Computed values

hexagonal gallium(III) nitride, Sc_Ga–Sc_Ga, charge 0, atom: Sc with 4 N at 2.05 to 2.07 Å, part of the defect
functional: HSE06 ΔSCF on r2SCAN geometries
remark: such values missed their lab check, which had only other elements
ΔEB(Sc 2p) relative to Sc_Ga (q = 0): -0.04 eV